orthorhombic PdIrCo₆ (space group Pmm2, orthorhombic) by PBEsol => density 11.66 g/cm3, average nearest-neighbour interatomic distance 2.454 Å, mean interatomic distance between iridium and its 12 nearest neighbouring atoms 2.581 Å, mean interatomic distance between palladium and its 12 nearest neighbouring atoms 2.590 Å
rhombohedral Hf₆W₆Bi₃Sb (space group R3, rhombohedral) by PBE => density 15.46 g/cm3, average nearest-neighbour interatomic distance 2.760 Å, length of lattice vector a 7.587 Å, length of lattice vector c 18.90 Å, mean interatomic distance between antimony and its 12 nearest neighbouring atoms 2.971 Å, mean interatomic distance between bismuth and its 12 nearest neighbouring atoms 3.034 Å
AlIn3P2As2 (space group Pm) by PBE => density 4.588 g/cm3, average nearest-neighbour interatomic distance 2.532 Å, length of lattice vector a 7.283 Å, lattice parameter b 4.205 Å, length of lattice vector c 7.307 Å, conventional unit cell angle β 109.4 deg
Y3TlZnAs3P (space group R3m) by PBE => density 4.569 g/cm3, average nearest-neighbour interatomic distance 2.677 Å, length of lattice vector a 9.270 Å, length of lattice vector c 11.61 Å, mean interatomic distance between phosphorus and its 4 nearest neighbouring atoms 2.658 Å, mean interatomic distance between arsenic and its 4 nearest neighbouring atoms 2.753 Å
cubic ordered LaZn₀.₅Hg₀.₅ (space group Fm3̄m, cubic) by PBE => density 7.909 g/cm3, average nearest-neighbour interatomic distance 3.335 Å, length of lattice vector a 7.701 Å, mean interatomic distance between zinc and its 8 nearest neighbouring atoms 3.335 Å, mean interatomic distance between mercury and its 8 nearest neighbouring atoms 3.335 Å
rhombohedral ScGaO₃ (space group R3c, rhombohedral) by PBEsol => density 5.088 g/cm3, average nearest-neighbour interatomic distance 1.960 Å, length of lattice vector a 5.173 Å, length of lattice vector c 13.75 Å, mean interatomic distance between scandium and its 6 nearest neighbouring atoms 2.114 Å, mean interatomic distance between gallium and its 6 nearest neighbouring atoms 2.022 Å
Ag2As2S3Se3 (space group Cm) by PBEsol => density 5.342 g/cm3, average nearest-neighbour interatomic distance 2.339 Å, length of lattice vector a 11.03 Å, lattice parameter b 7.042 Å, length of lattice vector c 6.442 Å, conventional unit cell angle β 119.7 deg
LaLuO3 (space group Imma) by PBEsol => density 8.265 g/cm3, average nearest-neighbour interatomic distance 2.217 Å, length of lattice vector a 5.889 Å, lattice parameter b 8.431 Å, length of lattice vector c 5.857 Å, mean interatomic distance between lutetium and its 6 nearest neighbouring atoms 2.198 Å
triclinic MgCd₂ZnTe₂S₂ (space group P1, triclinic) by PBEsol => density 4.859 g/cm3, average nearest-neighbour interatomic distance 2.479 Å, length of lattice vector a 6.007 Å, lattice parameter b 6.031 Å, length of lattice vector c 7.298 Å, mean interatomic distance between tellurium and its 4 nearest neighbouring atoms 2.748 Å
hexagonal Ti₃Co₃SiGe₂ (space group P6̄, hexagonal) by PBE => density 6.735 g/cm3, average nearest-neighbour interatomic distance 2.422 Å, length of lattice vector a 6.113 Å, length of lattice vector c 3.762 Å, mean interatomic distance between germanium and its 9 nearest neighbouring atoms 2.524 Å, mean interatomic distance between silicon and its 9 nearest neighbouring atoms 2.493 Å
Cd2SnS3 (space group P21/m) by PBE => density 5.495 g/cm3, length of lattice vector a 6.849 Å, lattice parameter b 3.986 Å, length of lattice vector c 9.735 Å, conventional unit cell angle β 90.01 deg, mean interatomic distance between cadmium and its 6 nearest neighbouring atoms 2.772 Å
monoclinic ordered GaP₀.₂₅Sb₀.₇₅ (space group Cm, monoclinic) by PBEsol => density 5.342 g/cm3, average nearest-neighbour interatomic distance 2.501 Å, length of lattice vector a 13.92 Å, lattice parameter b 4.203 Å, length of lattice vector c 7.285 Å, conventional unit cell angle β 100.0 deg
monoclinic Cs₂GaBSe₆ (space group P2₁, monoclinic) by PBE => density 4.091 g/cm3, average nearest-neighbour interatomic distance 2.511 Å, length of lattice vector a 6.694 Å, lattice parameter b 13.21 Å, length of lattice vector c 7.866 Å, conventional unit cell angle β 106.9 deg
monoclinic InSb₂Ga₆Al₃P₁₂ (space group C2, monoclinic) by r2SCAN => density 3.899 g/cm3, average nearest-neighbour interatomic distance 2.381 Å, length of lattice vector a 10.87 Å, lattice parameter b 11.36 Å, length of lattice vector c 8.953 Å, conventional unit cell angle β 108.7 deg
spinel Ni₂GeO₄ by PBE => density 5.869 g/cm3, average nearest-neighbour interatomic distance 1.887 Å, length of lattice vector a 8.315 Å, mean interatomic distance between germanium and its 4 nearest neighbouring atoms 1.813 Å [measured: a = 8.221 Å (spinel)]
monoclinic ordered PtGe₀.₅Si₀.₅ (space group Cm, monoclinic) by LDA => density 13.35 g/cm3, average nearest-neighbour interatomic distance 2.428 Å, length of lattice vector a 11.94 Å, lattice parameter b 7.263 Å, length of lattice vector c 5.633 Å, conventional unit cell angle β 90.22 deg
rhombohedral TiRu (space group R3̄m, rhombohedral) by PBEsol => density 8.764 g/cm3, average nearest-neighbour interatomic distance 2.636 Å, mean interatomic distance between titanium and its 8 nearest neighbouring atoms 2.637 Å
hexagonal LuYIr₆B₃C (space group P6̄m2, hexagonal) by PBE => density 15.12 g/cm3, average nearest-neighbour interatomic distance 2.357 Å, length of lattice vector a 5.407 Å, length of lattice vector c 6.342 Å, mean interatomic distance between boron and its 6 nearest neighbouring atoms 2.236 Å, mean interatomic distance between carbon and its 6 nearest neighbouring atoms 2.192 Å
tetragonal Re₃MoO₁₂ (space group P4/mmm, tetragonal) by PBEsol => density 6.651 g/cm3, average nearest-neighbour interatomic distance 1.866 Å, length of lattice vector a 5.307 Å, length of lattice vector c 7.504 Å, mean interatomic distance between rhenium and its 5 nearest neighbouring atoms 1.868 Å
ScAlO3 (space group R-3) by LDA => density 4.071 g/cm3, average nearest-neighbour interatomic distance 1.906 Å, length of lattice vector a 4.998 Å, length of lattice vector c 13.57 Å, mean interatomic distance between scandium and its 6 nearest neighbouring atoms 2.101 Å [measured: ScAlO3 (perovskite, Pnma): density 4.28 g/cm³]
hcp Li (space group P6₃/mmc, hexagonal) by PBE => density 0.569 g/cm3 [measured: density 0.544 g/cm³ (hcp, 78 K, X-ray diffraction)]
Mn2BiSbSe4I2 (space group Cm) by PBEsol => density 6.430 g/cm3, average nearest-neighbour interatomic distance 2.681 Å, length of lattice vector a 13.13 Å, lattice parameter b 4.035 Å, length of lattice vector c 9.849 Å, conventional unit cell angle β 91.60 deg
monoclinic La₃YSc₄O₁₂ (space group Pm, monoclinic) by PBEsol => density 5.661 g/cm3, average nearest-neighbour interatomic distance 2.137 Å, length of lattice vector a 5.581 Å, lattice parameter b 8.007 Å, length of lattice vector c 5.759 Å, conventional unit cell angle β 90.03 deg
orthorhombic SrPd₃Pt₂ (space group Cmmm, orthorhombic) by PBEsol => density 12.16 g/cm3, average nearest-neighbour interatomic distance 2.743 Å, length of lattice vector a 5.354 Å, lattice parameter b 9.306 Å, length of lattice vector c 4.370 Å, mean interatomic distance between platinum and its 6 nearest neighbouring atoms 2.674 Å